Calculated properties

At the r2SCAN on HSE06 geometries level, the H_i–Hf_Si center in quartz (silica) (P3_221) (charge 0, spin 1/2, about C1 symmetry, nucleus: O with 2 Si at 1.61 Å, 2.46 Å from the atom with the most spin) (remark: this charge is never the stable one) shows a quadrupole coupling eQVzz/h of ¹⁷O of -5.13 MHz and a net spin on the atom (in its Voronoi cell) of 0.017 electrons.
According to r2SCAN on HSE06 geometries, the Fe_Ti defect in anatase titanium dioxide (charge -1, spin 5/2, about D2d symmetry, nucleus: O with 2 Ti at 1.88 to 1.95 Å and 1 Fe at 1.98 Å, 1.98 Å from the atom with the most spin, mean of 4 alike) has a quadrupole coupling eQVzz/h of ¹⁷O of -1.39 MHz and a net spin on the atom (in its Voronoi cell) of 0.104 electrons.
According to r2SCAN on HSE06 geometries, the C_i defect in monoclinic hafnium oxide (charge -1, spin 1/2, about C1 symmetry, nucleus: O with 3 Hf at 2.03 to 2.15 Å, 2.65 Å from the atom with the most spin) (remark: this charge is never the stable one) has a quadrupole coupling eQVzz/h of ¹⁷O of 0.91 MHz and a net spin on the atom (in its Voronoi cell) of 0.038 electrons.
At the r2SCAN on HSE06 geometries level, F on O's site next to N on O's site in wurtzite ZnO (P63mc) (charge +1, spin 1/2, about Cs symmetry, nucleus: O with 4 Zn at 1.97 to 1.99 Å, 3.16 Å from the atom with the most spin, mean of 2 alike) shows a quadrupole coupling eQVzz/h of ¹⁷O of -0.90 MHz and a net spin on the atom (in its Voronoi cell) of 0.054 electrons.
According to r2SCAN on HSE06 geometries, F on O's site in monoclinic ZrO2 (P21/c) (charge 0, spin 1/2, on the O site with 3 Zr at a mean 2.09 Å, about C1 symmetry, nucleus: O with 4 Zr at 2.14 to 2.29 Å, 2.14 Å from the atom with the most spin) has a quadrupole coupling eQVzz/h of ¹⁷O of 0.36 MHz and a net spin on the atom (in its Voronoi cell) of 0.068 electrons.
At the r2SCAN on HSE06 geometries level, the C_O defect in α-alumina (charge 0, spin 1, about C2 symmetry, nucleus: O with 4 Al at 1.85 to 1.98 Å, 2.72 Å from the atom with the most spin, mean of 2 alike) shows a quadrupole coupling eQVzz/h of ¹⁷O of 2.44 MHz and a net spin on the atom (in its Voronoi cell) of 0.033 electrons.
According to HSE06, the P_Si defect in hafnium silicate (I4_1/amd) (charge -2, spin 1/2, about C1 symmetry, nucleus: O with 1 P at 1.80 Å and 2 Hf at 2.03 to 2.08 Å, 1.8 Å from the atom with the most spin) (remark: this charge is never the stable one; the sign means little, as η is near 1) has a quadrupole coupling eQVzz/h of ¹⁷O of -2.97 MHz and a field-gradient asymmetry η of 0.96.